At the r2SCAN+rVV10 level, Sr$_{2}$(HSO$_{4}$)$_{2}$(SO$_{4}$) in C2/c, No. 15 shows a volume of 12.6 Å3/atom.

According to PBE, Ti$_{2}$MoCu in P4/mmm, No. 123 has a volume of 15.3 Å3/atom.